DFT results

formula  symmetry  case  theory  E_vac − E_VBM [eV]  measured
tantalum tungsten nitride TaWN2  P3m1  (11-20) slab, thickness t = 6.1 Å  PBE  3.88  -
BAlN2 (11-20)  P3m1  thickness t = 7.1 Å  PBE+D4  4.96  -
orthorhombic bismuth sulphide  -  ultrathin sheet, layer count 1  HSE06@PBE  6.32  -
wurtzite gallium(III) antimonide (10-10)  P63mc  thickness t = 15.2 Å  HSE06  4.82  GaSb (F-43m): ionisation energy 4.76 eV